Simulation summary

compound & symmetry & system & method & result \\
\hline
Sc4O4S3 & Amm2 & (100) surface, ending in half a plane of ScOS over ScO, from the bulk band edges & HSE06 & E$_{vac}$ − E$_{CBM}$ 2.98 eV \\
Ca$_{2}$YAu$_{3}$(130) surface & Cmmm, orthorhombic & Au termination above Ca$_{2}$Y & r2SCAN & vacuum work function 3.64 eV \\
silver aluminum telluride & I$\bar{4}$2d, tetragonal & $\mathrm{Al_{Te}}$ center, at the defect's most favorable μ limit & r2SCAN+rVV10 with HSE06 band edges & defect formation energy at the valence band maximum (q = +3) 2.74 eV; defect formation energy at the valence band maximum (q = +2) 2.73 eV; defect formation energy at the valence band maximum (q = +1) 2.55 eV; defect formation energy at the valence band maximum (q = 0) 3.10 eV; defect formation energy at the valence band maximum (q = -1) 4.09 eV; defect formation energy at the valence band maximum (q = -2) 6.19 eV \\
Ni$_{2}$HfGa(100) surface & Fm$\bar{3}$m, cubic & 2 Ni termination above HfGa & r2SCAN & vacuum work function 4.53 eV \\
Zn2TeSe & P-4m2 & Li on Zn's site, in the growth that favours it most & r2SCAN+rVV10 with HSE06 band edges & defect formation energy at mid-gap 0.07 eV \\
W0.744Te0.256S2 & R3m & random alloy & r2SCAN+rVV10 & enthalpy of formation -0.47 eV atom⁻¹ \\
Zn$_{4}$Te$_{3}$Se & P$\bar{4}$3m, cubic & $\mathrm{V_{Te}}$ center & r2SCAN+rVV10 with HSE06 band edges & ε(2+/0) − E$_{v}$ 0.90 eV; E$_{c}$ − ε(2+/0) 1.19 eV; ε(0/2-) − E$_{v}$ 1.53 eV; E$_{c}$ − ε(0/2-) 0.56 eV \\
Hf2NbIn & P4/mmm & (001) surface, ending in In over Hf and, on the other side, ending in Hf over Nb & r2SCAN & average surface energy 1.53 J/m²; mean surface stress (f$_{xx}$ + f$_{yy}$)/2 (tension positive) 2.5 N/m \\
SrMnF6 & R-3m & (01-12) surface, ending in F over 2 F, from the bulk band edges & r2SCAN+U & E$_{vac}$ − E$_{CBM}$ 5.75 eV \\
C$_{2}$H$_{9}$BKN & P2$_{1}$/c, monoclinic & $\mathrm{V_{C}}$ center, Wyckoff 4e, x = 0.35, y = 0.19, z = 0.96, equilibrated with the competing phases the compound would decompose into & r2SCAN+rVV10 with HSE06 band edges & defect formation energy at mid-gap 0.45 eV \\
ScGa7N8 & Cm & Sc vacancy & r2SCAN with HSE06 band edges & PL FWHM (300 K, hole capture, initial charge -1) 0.36 eV \\
Y$_{4}$Ni$_{3}$Pt(101) surface & Pm, monoclinic & half a plane of Y termination above Y, Y, Ni and Pt and, on the other side, half a plane of Y termination above Y, Ni and Ni & r2SCAN & average surface energy 1.28 J/m²; mean surface stress (f$_{xx}$ + f$_{yy}$)/2 (tension positive) 1.1 N/m \\